DFT results

Within the study of a defect in DD-RSH-CAM (with r2SCAN+rVV10's lattice and size correction), interstitial H in Ga2Al2Ge9SiO26 [P-1] is found to have an interstitial hydrogen's donor level below the conduction-band bottom, by DD-RSH-CAM of 0.23 eV, a defect's acceptor level by DD-RSH-CAM, above the valence-band top of 5.85 eV, a defect's deepest level by DD-RSH-CAM, from the nearer band edge of 0.23 eV and a formation energy of interstitial H⁺ at the valence-band top, from H2 gas, by DD-RSH-CAM of -3.45 eV. A hydrogen interstitial defect in orthorhombic InMg4LiO6 [Cmmm] was studied in the study of a defect in DD-RSH-CAM (with r2SCAN+rVV10's lattice and size correction), where its interstitial hydrogen's donor level below the conduction-band bottom, by DD-RSH-CAM equals 0.21 eV, its defect's acceptor level by DD-RSH-CAM, above the valence-band top equals 5.80 eV, its defect's deepest level by DD-RSH-CAM, from the nearer band edge equals 0.21 eV and its formation energy of interstitial H⁺ at the valence-band top, from H2 gas, by DD-RSH-CAM equals -2.89 eV. Within the study of a defect in DD-RSH-CAM (with r2SCAN's lattice and size correction), interstitial H in Na2HgSiO4 [Pc] is found to have an interstitial hydrogen's donor level below the conduction-band bottom, by DD-RSH-CAM of 0.67 eV, a defect's acceptor level by DD-RSH-CAM, above the valence-band top of 4.49 eV, a defect's deepest level by DD-RSH-CAM, from the nearer band edge of 0.67 eV and a formation energy of interstitial H⁺ at the valence-band top, from H2 gas, by DD-RSH-CAM of -3.24 eV. A hydrogen interstitial defect in monoclinic CdLiNaGeO4 [Pc] was studied in the study of a defect in DD-RSH-CAM (with r2SCAN's lattice and size correction), where its interstitial hydrogen's donor level below the conduction-band bottom, by DD-RSH-CAM equals 0.49 eV, its defect's acceptor level by DD-RSH-CAM, above the valence-band top equals 5.57 eV, its defect's deepest level by DD-RSH-CAM, from the nearer band edge equals 0.49 eV and its formation energy of interstitial H⁺ at the valence-band top, from H2 gas, by DD-RSH-CAM equals -3.74 eV.